r2SCAN+D4 gives monoclinic Al5As4P (space group #8) (remark: doubtful: it includes the strain energy of another functional's geometry) an energy of formation of -0.63 eV/atom. PET-MAD-S 1.6 (machine-learned potential) predicts that TiWTaC3 (space group P3m1) (-1.5% biaxial strain in the (0001) plane) has a volume of 10.4 Å³/atom.